DFT results

We ran PBEsol ΔSCF on r2SCAN+rVV10 geometries on an F atom (in FN; bonded to N; accepting an H bond from O) of reacted NF3 (split into FNO (with O from the slab, with no bond to the surface) and 2 × F (on Si)) on dried amorphous SiO2, with strained, exposed Si and 1.4 free OH per nm² (coverage 0.69 per nm²) (remark: not checked against measurements; one small patch, and a learned potential made the glass; the surface is metastable, as it has a lower form; other products may be lower; less sure, as electrons probably drifted into a level that the hole pulls down) and found that its F 1s core-electron binding energy shift (ΔCEBE) relative to F bound to N in an isolated NF₃ molecule is -4.36 eV.